Calculated properties

crystal, symmetry, functional, energy of formation [eV/atom]
SrNb7O9, P4/mmm, r2SCAN, -2.50
ordered MnFe2Ge0.25Si0.75, R-3m, r2SCAN, -0.12
VNiRuGa, F-43m, r2SCAN, -0.38
Pd6AuAl2, Fmmm, r2SCAN, -0.56